Simulation summary

Hf2Ni3CuAl2 (P3m1); PBEsol; formation energy: -0.59 eV/atom
Ag2SnTe3 (#9); PBEsol; formation energy: -0.07 eV/atom
RbAuC2 (#123); HSE06; formation energy: 0.15 eV/atom
Mg2Cd2Zn4Te5Se3 (Pm); SOGGA (remark: doubtful: it includes the strain energy of another functional's geometry); formation energy: -0.51 eV/atom